With PW91, we obtain for a 2D slab of Sb2S3 (antimony(III) sulfide) a theoretical smallest valence-to-conduction band gap at the same k-point of 1.369 eV.

With GW (G₀W₀@PBE), we obtain for Al3PAs2 [P3m1, No. 156] (+0.5% isotropic strain within the (0001) plane) a theoretical VBM–CBM gap of 2.05 eV.

Calculations on AgAl [Pmmn, No. 59] (+1.2% isotropic strain within the (010) plane) with PBEsol yield an electronic DOS g(EF) of 0.241 states/eV per atom.

Calculations on Sr2HfTiO6 [Amm2] (+3% shear strain between [001] and [100]) with PBEsol (remark: doubtful) yield an orientationally averaged effective hole mass (harmonic average) of 1.328 m₀.

Calculations on ordered Ge0.3Si0.7 [Cm, No. 8] (-1% isotropic strain within the (100) plane) with PBE yield a longest center-to-vertex distance in the Ge coordination polyhedron of 2.448 angstrom and a strain perpendicular to the (100) plane of 0.508 %.

Calculations on Ge2Sc2O5 [P-3m1, No. 164] with rev-vdW-DF2 yield an average electron effective mass of 0.63 m₀.

With r2SCAN, we obtain for B3SbAs2 [Imm2, No. 44] an average electron effective mass of 0.29 m₀.

Calculations on AgInSb2 [P-6m2, No. 187] with LDA yield a bulk elastic modulus of 65 GPa.